First-principles data

Q: What does r2SCAN give for Al substituting for Ga (site 2 of 3) in InGa2As3 (P-4m2) (1 in 8)?
A: The cell length a is 4.103 Å, the unit-cell parameter c is 17.53 Å, the mean dopant–neighbour distance over the 4 closest atoms is 2.475 Å and the relative variation of the volume per atom is 0.045 %.

Task: estimate the r2SCAN result for Rb3Tl2AgO2S (P-4m2).
Answer: electron band mass 0.64 m_e

Task: estimate the r²SCAN+D4 result for neutral As on the In site (As_In) in ordered In0.25Ga0.5Al0.25As (Pmm2) (relative to the pure elements, supercell of 32 atoms).
Answer: formation energy E_f 2.1 eV

Task: estimate the HSE06 result for a La2AsBi(11-20) slab (R-3m) (8.9 Å thick).
Answer: CBM depth below vacuum 3.4 eV

Q: What does TM give for a HfSbTe(100) slab (Immm) (9.6 Å thick)?
A: The density of states within about 0.2 eV of the Fermi energy is 0.285 states/eV per atom.

Q: What does HSE06 give for Li4Ge2S3O3 (P1)?
A: The electron band mass is 0.43 m_e.

Q: What does HSEsol give for Ge incorporated on the As sublattice (Ge_As) in Cu9SbAs2S12 (I-42m) (site fraction 1/4)?
A: The density of states within about 0.4 eV of the Fermi energy is 0.202 states/eV per atom.

Q: What does HISS give for the (001) surface of BeP2 (beryllium diphosphide) (C2/c) (3.7 Å thick)?
A: The CBM depth below vacuum is 3.8 eV.